Simulation summary

Formula & Space group & Case & Theory & Result \\
\hline
silver tetrachloropalladate (Ag2PdCl4) & Cmce & - & r²SCAN+rVV10 & ρ 4.82 g/cc; E_hull (compound itself excluded from the hull) 14 meV per atom; cohesive energy 2.97 eV per atom \\
Th13N14 & P-1 & - & r²SCAN & ρ 11.44 g/cc; E_hull (compound itself excluded from the hull) 29 meV per atom; cohesive energy 7.07 eV per atom; total density of states (TDOS) at EF 0.36 per eV per atom \\
CaMgP8 & P-1 & - & r²SCAN & clamped-ion permittivity ε∞ computed with the r2SCAN functional 8.59 \\
AgScZr2Te6 & P-31m & (0001) surface & the study of adsorption in HSE06 (starting from r²SCAN's structures) & E_ads of CO (HSE06) -0.57 eV \\
Cu4Pd12S7 & I-43m & - & r²SCAN & ρ 8.33 g/cc; cohesive energy 4.04 eV per atom; total density of states (TDOS) at EF 0.289 per eV per atom \\
Zr5In2B8 & P-6m2 & - & GGA-PBEsol & volume per atom 12.6 Å^3/atom \\
dicobalt boride (Co2B) & I4/mcm & (112) surface & r²SCAN & surface energy 2.77 J m⁻² \\
Sm4Re3Al5 & P21 & (001) surface & r²SCAN & work function φ 3.65 eV \\